First-principles data

[r2SCAN+U] MgNi₂O₄ (space group C2/m): shear modulus of elasticity = 66.4 GPa, Young's modulus = 177 GPa, Poisson ratio (ν) = 0.34, crystallographic density Dx = 4.91 g/cm³, incompressibility K = 181 GPa, universal anisotropy factor AU = 1.3
[DFT-r2SCAN] SrPd₄CuSn₂ (space group R3̄m): shear modulus of elasticity = 25.7 GPa, Young's modulus = 69.9 GPa, Poisson ratio (ν) = 0.36, crystallographic density Dx = 8.65 g/cm³, incompressibility K = 74.1 GPa, universal anisotropy factor AU = 1.7